DFT results

zinc-blende SiGe [F-43m], F_i-B_Si complex, an ordered alloy, charge -1, spin 1/2, about C3v symmetry, nucleus: Ge with 4 Si at 2.39 to 2.40 Å, 3.32 Å from the atom with the most spin, mean of 3 alike / r2SCAN on HSE06 geometries (remark: this charge is never the stable one; probably depends on the cell's size; the isotropic part lacks core polarization) / isotropic hyperfine coupling A_iso of the ⁷³Ge nucleus -16.4 MHz / anisotropic ⁷³Ge hyperfine coupling constant b (A∥ = a + 2b) 0.40 MHz
diamond-cubic Ge [Fd-3m], interstitial H, at the measured lattice, charge 0, spin 1/2, about D3d symmetry, nucleus: Ge with 4 Ge at 2.43 to 2.45 Å, 3.71 Å from the atom with the most spin, mean of 6 alike / HSE06 (remark: this charge is never the stable one; probably depends on the cell's size; the isotropic part lacks core polarization) / isotropic hyperfine coupling A_iso of the ⁷³Ge nucleus -12.9 MHz / anisotropic ⁷³Ge hyperfine coupling constant b (A∥ = a + 2b) 0.28 MHz
alpha-quartz germanium oxide [P3121], V_O-V_Ge complex, charge +1, spin 1/2, about C1 symmetry, nucleus: Ge with 4 O at 1.74 to 1.77 Å, 1.77 Å from the atom with the most spin / r2SCAN on HSE06 geometries (remark: the isotropic part lacks core polarization) / isotropic hyperfine coupling A_iso of the ⁷³Ge nucleus 27.5 MHz / anisotropic ⁷³Ge hyperfine coupling constant b (A∥ = a + 2b) -0.61 MHz